{"compound": "Mg2(terephthalate)(terephthalate)(tetrazine)", "method": "r2SCAN-D4", "energy released on binding CF4 [kJ mol⁻¹]": 21.4, "energy released on binding CHF3 [kJ mol⁻¹]": 39.6, "largest cavity diameter [Å]": 9.15, "diameter of the largest free sphere (Df) [Å]": 7.1}
{"compound": "Rh2[(E)-but-2-enedioate]₂(tetrazine)", "method": "r2SCAN-D4", "energy released on binding CF4 [kJ mol⁻¹]": 23.7, "ρ_calc [g/cc]": 1.13, "largest cavity diameter [Å]": 6.94, "diameter of the largest free sphere (Df) [Å]": 5.3}
{"compound": "Rh2(acetylenedicarboxylate)(acetylenedicarboxylate)(pyrazine)", "method": "r2SCAN-D4", "energy released on binding CF4 [kJ mol⁻¹]": 21.7, "energy released on binding NF3 [kJ mol⁻¹]": 16.6, "energy released on binding CHF3 [kJ mol⁻¹]": 29.2, "diameter of the largest free sphere (Df) [Å]": 5.7}
{"compound": "Zn2(ADC)2(DABCO) MOF (H2ADC = acetylenedicarboxylic acid)", "method": "r2SCAN-D4", "energy released on binding CF4 [kJ mol⁻¹]": 22.0, "energy released on binding NF3 [kJ mol⁻¹]": 18.9, "largest cavity diameter [Å]": 6.78, "diameter of the largest free sphere (Df) [Å]": 5.8}